Computed values

Ga vacancy (V_Ga) near the interface of an a-Al2O3 film on a-InGa3Zn2O8, z = 2.2 Å into amorphous InGa3Zn2O8, with z = 0 at interface 1
functional: HISS
remark: one site in one model; shallow levels aren't counted; the defect moves or rebonds away from this site; includes a wider rearrangement of the stack
equilibrium trap charge state with EF at Ev of a-InGa3Zn2O8: 2 e
defect charge state with the Fermi level at the conduction band edge of amorphous InGa3Zn2O8: -3 e